1. amorphous HfO2 surface with an OH density of 6.7 nm⁻², reaction HfCl4 → HfCl3* + Cl* at a full inhibitor layer of 1,2,4-triazole (bound by triazole + OH* → C2H2N3* + H2O; 4.2 per nm²), less one molecule per cell,, 1.19 nm² slab cell, gas phase at 10 Pa: transition-state theory on r²SCAN+rVV10 (remark: not checked against measurements; an unconfirmed saddle; one patch of a glass that a learned potential made; with estimated vibrations) Arrhenius activation energy of the reaction from the adsorbed state (250 °C) 1.12 eV, log10 of the prefactor of the reaction from the adsorbed state in s⁻¹ (250 °C) 12.8, log10 of the rate constant of the reaction from the adsorbed state in s⁻¹ (250 °C) 2.0, log10 of the reverse rate constant in s⁻¹ (250 °C) 1.7, log10 of the forward rate per site in s⁻¹, ignoring the reverse reaction (250 °C) 1.7
2. clean W(110), reaction Hf(MeCp)2Me2 → C14H19Hf* + H* (by C-H scission; Hf(MeCp)2Me2 = dimethylbis(methylcyclopentadienyl)hafnium) at a full inhibitor layer of acetic acid (bound by AcOH → C2H3O2* + ½ H2; 7.4 per nm²), lateral cell area: 1.48 nm²: rev-vdW-DF2//r²SCAN+rVV10 (remark: not checked against measurements; from a constrained structure, not a true saddle; its electronic state is in doubt; the inhibitors move aside, over an unknown barrier) activation barrier (from the adsorbed state) 5.09 eV
3. TiN (100), bare, reaction Co(CO)3(NO) → O* + C3CoNO3*, 1.16 nm² slab cell, gas phase at 10 Pa: transition-state theory on optB88-vdW//r²SCAN+rVV10 (remark: r2SCAN+rVV10 missed its lab check on sticking probabilities; its electronic state is in doubt; other bonds change too; the adsorbed molecule has a nearly broken bond) Arrhenius activation energy of the reaction from the adsorbed state (250 °C) 0.56 eV, log10 of the rate constant of the reaction from the adsorbed state in s⁻¹ (250 °C) 8.6
4. amorphous SiO2 surface with an OH density of 4.1 nm⁻², reaction O-H* + RuCpEt(CO)2 → O-Ru(C5H5)(CO)2* + C2H6 (RuCpEt(CO)2 = dicarbonyl(cyclopentadienyl)(ethyl)ruthenium) at a full inhibitor layer of bis(dimethylamino)dimethylsilane (bound by SiMe2(NMe2)2 + H* → SiC4H12N* + C2H7N; 2.1 per nm²), lateral cell area: 1.45 nm²: rev-vdW-DF2//r²SCAN+rVV10 (remark: not checked against measurements; a structure isn't fully relaxed; from a constrained structure, not a true saddle; one patch of a glass that a learned potential made; the slab has a lower form) transition-state energy (relative to the separated reactants) 3.05 eV, activation barrier (from the adsorbed state) 3.77 eV, shift of the transition-state energy by the inhibitor (inhibited less uninhibited surface, each at its best site) 2.91 eV